DFT results

Q: What does r²SCAN give for an O atom (bonded to 1 In and 2 Zn; 3.77 Å from the defect) at an O vacancy holding two H (charge +2; as one H on metal and a hydroxyl; the missing O was bonded to 4 In; nearest metals In at 2.2 Å, In at 2.2 Å, In at 2.5 Å, Zn at 3.0 Å and In at 3.1 Å) in non-crystalline In–Ga–Zn oxide with [In]:[Ga]:[Zn] = 2:1:3 (remark: such values missed their lab check; a learned potential made the glass; includes a lasting rearrangement of the glass)?
A: The ¹⁷O C_Q is 4.63 MHz and the quadrupolar asymmetry is 0.58.

Task: estimate the ωB97X-D3(BJ) result for the reactant-side complex (gas-phase protolysis, Rh(NH2)3F3 + NH3 → Rh(NH2)4F2 + HF) (calculated as a doublet) (remark: spin-contaminated).
Answer: Rh–F distance (bond broken in the reaction) 1.96 Å, Mayer bond order for the rhodium–fluorine bond that undergoes cleavage in the reaction 0.63, H–N distance (bond broken in the reaction) 1.02 Å, Mayer bond order for the hydrogen–nitrogen bond that undergoes cleavage in the reaction 0.98, d(Rh–N) for the bond formed by the reaction 3.62 Å and Mayer bond order for the rhodium–nitrogen bond established in the course of the reaction 0.00

Task: estimate the r²SCAN result for a freestanding 0.83-nm-diameter nanowire oriented along the [100] direction of orthorhombic ZrSi2 (#63) (modeled as a periodic Zr4Si8 cell of 12 atoms).
Answer: broken-bond fraction of the ideal bulk-truncated structure (bulk bonds ≤ 3.27 Å) 31 % and undercoordinated atom fraction (as cut, before relaxation) 83 %

Q: What does DD-r²SCAN give for a Sb–N defect pair (Sb(Si)–N(i)) in c-Si (ground-state configuration in each charge state)?
A: The ε(0/+1) − E_v is 0.39 eV, the ∂(ε(+1/0) − E_VBM)/∂P is 10 meV/GPa and the pressure coefficient of the depth of the (+1/0) charge transition level below the conduction band edge is -27 meV/GPa.

Q: What does rev-vdW-DF2 give for the reaction MoH2(EtCp)2* + O* → MoH2(EtCp)* + cyclo[C(CH2CH3)(O)CHCHCHCH]* on Mo(110) precovered with 9.1 O per nm² (1.75 nm² cell) (remark: the barrier may be too low, as DFT didn't follow the whole path; DFT didn't follow the whole path)?
A: The length of the breaking Mo-C bond in the transition state is 2.95 Å, the transition-state C–O distance for the bond being formed is 1.50 Å, the imaginary frequency of the transition state (magnitude, rigid slab) is 52 cm⁻¹, the Bader charge on the adsorbate in the transition state (net) is -1.69 e and the ΔZPE‡ (forward) is 0.07 eV.

Task: estimate the DD-r²SCAN + one-dimensional multiphonon theory with HSE06 coupling result for a Ge–vacancy defect pair (Ge(Ga)–V(Ga)) in hexagonal GaN (total magnetic moment 3 μB for q = +1 and 2 μB for q = 0) (remark: the spin is unsure; the carrier changes its orbital on the way; from an extrapolated curve; such values missed their lab check badly, and real capture can be far faster).
Answer: direct NMP hole capture cross section, 300 K, charge state 0 1.1e-16 cm²

Task: estimate the r²SCAN+rVV10 result for the etch step (*O)2SiF2 + HCl(g) + NH3(g) → (*O)SiClF2 + *OH + NH3(g) (HCl breaking the Si-O back bond, with NH3 as the proton's relay) on geminal-silanol-terminated α-quartz SiO2(0001) (9.7 OH nm⁻²) (computational cell spanning 1.44 nm² in the surface plane) (remark: this method missed its lab check on barriers; a higher saddle may lie on the way; the saddle covers only a later part of the step).
Answer: E_TS (relative to separated reactants) 0.15 eV

Q: What does r²SCAN with semicore states give for a Zn atom (bonded to 4 O at 1.93 to 2.11 Å) in non-crystalline In–Ga–Zn oxide with [In]:[Ga]:[Zn] = 1:2:1 (pristine structure from quench run 7) (remark: such values missed their lab check; a learned potential made the glass)?
A: The ⁶⁷Zn NMR quadrupolar coupling parameter C_Q is 21.8 MHz.

Q: What does DD-PBE0 on HSE06 geometries give for Mg on Hf's site next to Ti on Hf's site in HfO2 (Pca21) (charge -1, spin 1/2, about C1 symmetry, nucleus: O with 3 Hf at 2.05 to 2.15 Å, 2.76 Å from the atom with the most spin) (remark: this charge is never the stable one; the electron may be partly the host's own)?
A: The ¹⁷O hyperfine coupling (A_xx + A_yy + A_zz)/3 is -4.91 MHz, the anisotropic part b of the ¹⁷O hyperfine interaction (A∥ = a_iso + 2b) is -4.36 MHz, the ¹⁷O C_Q is 2.30 MHz and the atomic spin population (Voronoi partitioning) is 0.023 electrons.

Task: estimate the HSE06 ΔSCF on r²SCAN+rVV10 geometries result for a surface N atom (bonded to 2 H and 2 Si; donating 2 H bonds to O; 1.3 Å below the adsorbate-free surface's top heavy atom) beside intact adsorbed BCl3 on β-Si3N4(0001) surface with 6.0 OH and 6.0 NH groups per nm² (coverage = 0.67/nm2) (remark: its lab check passed, but had no case like this; the surface is metastable, as it has a lower form; a bond of the surface opens).
Answer: E_B(N 1s) (adsorbate-free surface E_vac = 0, calibrated to one experimental line) 405.77 eV and N 1s CLS relative to the substrate component 2.87 eV

Q: What does r²SCAN + transition-state theory give for V_O defect in amorphous In-Ga oxide, In/Ga = 1/5 (realization no. 7 of the 180-atom cell) (remark: a learned potential made the glass; not checked against measurements)?
A: The lg(D / cm² s⁻¹) at 100 °C, Fermi level at E_C, with trapping at charge 0 is -20.3, the lg(D / cm² s⁻¹) at 200 °C, Fermi level at E_C, with trapping at charge 0 is -16.7 and the lg(D / cm² s⁻¹) at 300 °C, Fermi level at E_C, with trapping at charge 0 is -14.3.

Q: What does harmonic transition-state theory on r²SCAN+rVV10//rev-vdW-DF2 give for the dissociation of adsorbed (CH3)2NNH2 into adsorbed CH3N(CH2)NH2 and H on Ni(111) (remark: the same calculation in rev-vdW-DF2 missed its lab check on barriers)?
A: The base-10 logarithm of the forward reaction rate constant in s⁻¹ at 200 °C is 5.2, the base-10 logarithm of the forward reaction rate constant in s⁻¹ at 300 °C is 6.6, the base-10 logarithm of the forward reaction rate constant in s⁻¹ at 400 °C is 7.6, the base-10 logarithm of the per-site reverse rate constant in s⁻¹ at 300 °C and unit coverages is 4.5 and the log10 of the reactive sticking probability at 300 °C is 0.0.